Computed values

Q: What does DFT-PBEsol give for Ba6Zn2HgIn3 in Immm?
A: The average DOS within approximately ±0.4 eV of the Fermi level is 0.721 states/eV per atom, the Hill shear modulus is 16.33 GPa, the modulus of elasticity (Hill average) is 40.53 GPa, the maximum phonon frequency at Γ (simulation cell) is 97.20 cm-1, the energy relative to the composition-weighted average of Ba2ZnIn and Ba2HgIn in their Fm-3m forms is 0.083 meV atom⁻¹ and the isotropic Poisson ratio (VRH) is 0.241.

Task: estimate the DFT-r2SCAN result for Si_{Au}^{0} (site 1 of 3) in Sr2Au4ZnSi3 in P-4m2 (cell size N_atoms = 30).
Answer: average DOS within approximately ±0.4 eV of the Fermi level 0.362 states/eV per atom